Formula	Space group	System	Theory	Average transverse strain [%]
wurtzite InN	P6_3mc	under uniaxial strain of +0.75% in the [1-100] direction	r2SCAN meta-GGA	-0.237
Hf2O8TiZr	P-42m	under uniaxial strain of -3% in the [110] direction	DFT (PBEsol)	1.370